- Rh3Ag2In [P4/mmm]: PBEsol (remark: without LO-TO splitting) highest zone-center phonon frequency 211 cm⁻¹
- gold diantimonide [Fm-3m], same cell size and shape as AuAl2: PET-OMAD-S (machine-learned potential) (remark: without LO-TO splitting) highest zone-center phonon frequency 210 cm⁻¹
- Cd4OTe3 [P3m1]: PBEsol (remark: without LO-TO splitting) highest zone-center phonon frequency 450 cm⁻¹
- BaRhIrSn2 [I-4m2]: HSE06 (remark: without LO-TO splitting) highest zone-center phonon frequency 218 cm⁻¹